Ba2Sr2AsSbCl2 [P2/m, no. 10]; PBEsol; electron effective mass 0.40 electron masses
GaSbSSe3 [P1]; PBEsol; electron effective mass 0.52 electron masses
CsRb2NaF4 [Imm2, no. 44]; PBEsol; electron effective mass 0.50 electron masses
InGa2TeSe2 [P3m1, no. 156]; HSE06+D3(BJ); electron effective mass 0.13 electron masses
BaZnPt2O6 [Amm2]; PBEsol; electron effective mass 1.07 electron masses
Rb2TlAsO4 [Imm2, no. 44]; PBEsol; electron effective mass 0.73 electron masses
Mg2Be3S4Se [Imm2, no. 44]; PBEsol+U; electron effective mass 0.43 electron masses
CuInSnS4 [I-4, no. 82]; TASK; electron effective mass 0.29 electron masses